Calculated properties

Q: What does DFT (LDA) give for the (11-20) PbSnO2 surface (R3m, no. 160) (7.6 Å film)?
A: The calculated lowest direct bandgap is 1.274 eV.

Task: estimate the DFT (PBEsol) result for the (11-20) Al2NP surface (P3m1, no. 156) (6.9 Å film).
Answer: surface energy per unit area 0.5 J m⁻²

Task: estimate the PW91 result for Bi incorporated on the Mg sublattice in MgO (Fm-3m, no. 225) (1 in 16) (remark: doubtful: the moment doesn't fit the electron count, so bands are partly filled on this k-mesh).
Answer: net spin magnetization integrated over the cell 0.597 μ_B and highest spin moment of any atom 0.119 μ_B

Task: estimate the HSE06@PBE result for the (110) diamond cubic Si surface (7.7 Å film, hydrogen-capped).
Answer: electron affinity (EA) 3.3 eV

Q: What does PBEsol0 give for Ga3P2As (I-4m2, no. 119)?
A: The calculated largest gap near E_F is 2.696 eV and the calculated occupied-unoccupied gap is 2.696 eV.

Q: What does DFT (PBEsol) give for a neutral O vacancy in SnO2 (P3221) (27-atom cell, Sn-rich)?
A: The defect formation energy is 0.1 eV.

Q: What does DFT (r2SCAN) give for the neutral Ac vacancy in Ac3In (P6_3/mmc, no. 194) (24-atom cell, Ac-rich)?
A: The defect formation energy is 0.6 eV.

Q: What does optB88-vdW give for Te substituting for As (site 2 of 3) in In3GaSbAs3 (Pmm2) (under +1% of biaxial strain in the (001) plane ({001} on the underlying tetragonal axes), 16.7% Te)?
A: The calculated occupied-unoccupied gap is 0.000 eV.

Q: What does DFT (r2SCAN) give for S incorporated on the As sublattice (next to 3 Ga and 1 In) in In3Ga4P5As2 (Cm, no. 8) (1 in 4)?
A: The a-axis length is 17.48 angstrom, the lattice constant b is 4.077 angstrom, the cell parameter along the c axis is 9.813 angstrom, the ⟨d_NN⟩ (dopant site, 4-fold coordination) is 2.516 angstrom and the change in cell volume per atom is 0.016 %.

Q: What does DFT (LDA) give for the (001) anosovite-type Ta3N5 surface (5.2 Å film) (remark: doubtful: it includes the strain energy of another functional's geometry)?
A: The surface energy per unit area is 2.3 J m⁻².

Task: estimate the DFT (PBE) result for a neutral Te vacancy in CdZnTe2 (P-4m2) (32-atom cell, from the pure elements) (remark: doubtful: it includes the strain energy of another functional's geometry).
Answer: defect formation energy 1.9 eV

Task: estimate the DFT (PBEsol) result for HfZrN2 (P-6m2, no. 187).
Answer: a-axis length 3.141 angstrom, cell parameter along the c axis 5.415 angstrom, density 10.69 g cm⁻³, nearest-neighbor distance averaged over all atoms 2.257 angstrom and mean N–neighbor distance (6 nearest neighbors) 2.263 angstrom

Q: What does DFT (PBEsol) give for In2Ga2PSb3 (Amm2, no. 38)?
A: The density is 5.447 g cm⁻³, the nearest-neighbor distance averaged over all atoms is 2.583 angstrom, the a-axis length is 4.354 angstrom, the lattice constant b is 8.660 angstrom, the cell parameter along the c axis is 12.38 angstrom and the mean Ga–neighbor distance (4 nearest neighbors) is 2.603 angstrom.

Q: What does DFT (PBEsol) give for VNbO4 (P-42_1m, no. 113)?
A: The DOS within ~0.4 eV of E_F is 0.381 states/eV per atom, the degree of spin polarisation around E_F is 74.65 % and the highest spin moment of any atom is 1.613 μ_B.

Task: estimate the r²SCAN+SOC result for Sb incorporated on the Si sublattice (site 1 of 4) in Sn2Si4C5Ge (Cm, no. 8) (1 in 12).
Answer: DOS within ~0.4 eV of E_F 0.093 states/eV per atom

Q: What does LAK give for BeZn2S3 (P3m1, no. 156)?
A: The calculated bandgap energy is 3.8 eV.